We ran DFT (r2SCAN) on monoclinic AgF4Sr in C2/m, monoclinic and found that its effective electron mass at 21° to the ab-plane normal is 9.3 m0 and its m_e* along b is 31 m0.
We ran DFT (r2SCAN) on monoclinic KLiYF5 (potassium lithium yttrium fluoride) in P2_1/c, monoclinic and found that its m_e* along b is 0.62 m0, its effective electron mass at 13° to the ab-plane normal is 0.66 m0 and its conduction-band effective mass at 13° from the a axis is 0.72 m0.